First-principles data

Q: What does DFT (PBEsol) give for SrIrGe₂ in #166 (under biaxial strain of +2.25% in the (0001) plane, other dimensions fixed) (remark: without LO-TO splitting)?
A: The top zone-centre optical mode is 179 cm-1.

Q: What does BEEF-vdW give for Zn4SSe2Te in Amm2?
A: The theoretical Eg is 0.53 eV.

Q: What does DFT (r2SCAN) give for MgZn₂O₃ in #119 (-2.25% isotropic strain within the (110) plane)?
A: The V/N is 11.7 Å³/atom.

Task: estimate the DFT (PBEsol) result for Ge₅SSe₃Te in #160.
Answer: V/N 22.2 Å³/atom